Computed values

[r2SCAN on r2SCAN+rVV10 geometries] amorphous SiO₂ bearing 4.1 OH groups per square nanometer, F atom (in a molecule with no bond to the surface; bonded to C; one of 3 alike) of intact adsorbed CF3COOH, adsorbed at a surface density of 0.69 × 10¹⁴ per cm² (remark: one small patch, and a learned potential made the glass; the surface is metastable, as it has a lower form): Bader charge of F (ground state) = -0.66 e, Bader charge of F (with the core hole, counting its charge) = 0.08 e, adsorbate's gain of Bader electrons with the core hole (which overstates the charge transfer) = 0.05, range of the initial-state F 1s shifts over the like atoms (highest less lowest) = 0.05 eV